With r2SCAN, we obtain for Sn5GeSi3C3 (space group Cm) ((010) biaxial strain, ε = +1%) (remark: without LO-TO splitting) a highest-frequency Γ mode without LO–TO splitting of 561 cm⁻¹.
Calculations on hafnium oxide (space group Pca21) (uniaxial ε_[100] = +1%, ε⊥ = 0) with optPBE-vdW yield a calculated minimum direct band gap of 4.564 eV. As measured, unstrained HfO2 (phase not stated) has a smallest direct gap of 5.9 eV.
With PET-OMat-S (machine-learned potential), we obtain for intermetallic BaAu2In (space group R-3m) a modulus of rigidity (Hill average) of 14.49 GPa, an E_VRH of 39.21 GPa, a C11 of 76.01 GPa, a C12 of 45.03 GPa, a C13 of 32.28 GPa and a C33 of 48.40 GPa.
Calculations on the calcium ruthenium rhodium germanide Ca2RuRhGe2 (space group P-4m2) with r²SCAN-L (remark: doubtful: it includes the strain energy of another functional's geometry) yield an E_f of -0.67 eV/atom.
Calculations on ordered Ga0.25Al0.25In0.5P0.25As0.75 (space group Pmm2) with r2SCAN yield an E_f of -0.45 eV/atom.
Calculations on BaSrLaRuO6 (space group R3) with GAM (remark: not the ground state) yield an electron band mass of 1.05 m_0.
Calculations on germanium ditelluride (space group P21/c) (at 6 GPa) with r²SCAN+D3(BJ) yield a V/N of 26.9 Å³ per atom.
Calculations on intermetallic Ru2CoAl4 (space group R-3m) with PBEsol yield a density of states within about 0.2 eV of the Fermi energy of 0.507 states/eV per atom.
With HISS, we obtain for intermetallic Y5In (space group P4/mmm) a calculated band gap of 0.00 eV.
Calculations on Zr6BSi2 (space group P-62m) (on the lattice of Ti6BSi2) with r²SCAN+rVV10 yield a density of states within about 0.2 eV of the Fermi energy of 0.774 states/eV per atom.
Calculations on bismuth oxyselenide (space group I4/mmm) ((100) biaxial strain, ε = +3%) with WC (remark: without LO-TO splitting) yield a highest-frequency Γ mode without LO–TO splitting of 421 cm⁻¹.
Calculations on scheelite-type ScVO4 (space group I41/a) (+1.5% biaxial strain in the (001) plane) with r2SCAN yield a static k value of 24.1.